amorphous InGaZnO4 quenched at 3 K/ps, Ga atom (bonded to 4 O and 1 H; to 4 O without the defect; 1.95 Å from the defect) at an O vacancy holding one H (charge -1; as H on metal; the missing O was bonded to 3 In; nearest metals In at 1.9 Å, In at 1.9 Å, In at 2.0 Å, Zn at 2.9 Å and Ga at 3.5 Å); LAK on r²SCAN geometries (remark: such values missed their lab check; a learned potential made the glass; metals trap two of the electrons, and in HSE06 such forms are almost never as stable as charge +1; includes a lasting rearrangement of the glass); quadrupole coupling C_Q of ⁷¹Ga: 6.2 MHz
Ga2O3 in the amorphous phase, Ga atom (bonded to 5 O at 1.81 to 2.04 Å), defect-free, melt-quenched sample 2; r²SCAN with semicore states (remark: such values missed their lab check; a learned potential made the glass); quadrupole coupling C_Q of ⁷¹Ga: -28.9 MHz